Calculated properties

r2SCAN+rVV10 run on unsupported 8-cation-layer HfO2 (100) slab cleaved from the tetragonal P42/nmc phase, Miller indices referred to a 3.6 × 3.6 × 5.2 Å cell, NH substituted for O, 1 per 37 Å² surface cell on each side (remark: not checked against measurements; the film left that phase as it relaxed, and what it became depends on the search) finished: surface excess stress per side of the slab, parallel to the 5.16 Å cell axis (negative if compressive) = -7.91 N/m, excess in-plane normal force per unit width per face perpendicular to the 5.16 Å cell edge (positive in tension) = 10.35 N/m, magnitude of the excess shear force per unit length per face along the 5.16 Å cell edge = 0.03 N/m